Computed values

ωB97M-V//ωB97X-D3(BJ) run on gas-phase dissociation SnMe3(OSiH3) → SnMe2(OSiH3) + CH3 (remark: not checked against measurements) finished: bond dissociation energy at 0 K = 2.96 eV
B2GP-PLYP-D3(BJ)//ωB97X-D3(BJ) run on gas-phase dissociation ZrPhCl3 → ZrPhCl2 + Cl (remark: not checked against measurements) finished: bond dissociation energy at 0 K = 5.14 eV
B2GP-PLYP-D3(BJ)//ωB97X-D3(BJ) run on H atom loss from gaseous H2NO to form HNO (remark: not checked against measurements) finished: bond dissociation energy at 0 K = 2.74 eV
B2GP-PLYP-D3(BJ)//ωB97X-D3(BJ) run on gas-phase dissociation In(EtCp)Me2 → InMe2 + EtCp (remark: not checked against measurements) finished: bond dissociation energy at 0 K = 2.67 eV
ωB97M-V//ωB97X-D3(BJ) run on gas-phase dissociation MoCpCl(CO)2 → MoCpCl(CO) + CO (remark: not checked against measurements; a ground state's spin is unsure) finished: bond dissociation energy at 0 K = 1.37 eV
PBE0-D3(BJ)//ωB97X-D3(BJ) run on the gas-phase dissociation GaF3 → GaF2 + F (remark: not checked against measurements) finished: bond dissociation energy at 0 K = 4.95 eV
ωB97M-V//ωB97X-D3(BJ) run on the gas-phase dissociation GeMe3(OSiMe3) → GeMe2(OSiMe3) + CH3 (remark: not checked against measurements) finished: bond dissociation energy at 0 K = 3.44 eV
CCSD(T)//ωB97X-D3(BJ) run on F atom loss from gaseous SiF2ClI to form SiFClI (remark: not checked against measurements) finished: bond dissociation energy at 0 K = 6.66 eV
PBE0-D3(BJ)//ωB97X-D3(BJ) run on I atom loss from gaseous SiHFI2 to form SiHFI (remark: not checked against measurements) finished: bond dissociation energy at 0 K = 3.13 eV
CCSD(T)//ωB97X-D3(BJ) run on the gas-phase dissociation AsH2(OiPr) → AsH2 + OiPr (remark: not checked against measurements) finished: bond dissociation energy at 0 K = 2.92 eV
B2GP-PLYP-D3(BJ)//ωB97X-D3(BJ) run on Cl atom loss from gaseous SnCl3(NH2) to form SnCl2(NH2) (remark: not checked against measurements) finished: bond dissociation energy at 0 K = 3.53 eV
r2SCAN-D4//ωB97X-D3(BJ) run on gas-phase dissociation EtC≡CEt → CH3CH2CC + C2H5, parent molecule: 3-hexyne (remark: not checked against measurements) finished: bond dissociation energy at 0 K = 5.01 eV
r2SCAN-D4//ωB97X-D3(BJ) run on the gas-phase dissociation Hf(MeCp)Me → Hf(MeCp) + CH3 (remark: not checked against measurements) finished: bond dissociation energy at 0 K = 2.98 eV
B2GP-PLYP-D3(BJ)//ωB97X-D3(BJ) run on gas-phase dissociation MoO(NMe2)2 → MoO(NMe2) + NMe2 (remark: not checked against measurements) finished: bond dissociation energy at 0 K = 3.50 eV
PBE0-D3(BJ)//ωB97X-D3(BJ) run on gas-phase dissociation InMe2(OH) → InMe2 + OH (remark: not checked against measurements) finished: bond dissociation energy at 0 K = 3.83 eV
PBE0-D3(BJ)//ωB97X-D3(BJ) run on the gas-phase dissociation IrCp(PH3) → IrCp + PH3 (remark: not checked against measurements) finished: bond dissociation energy at 0 K = 2.46 eV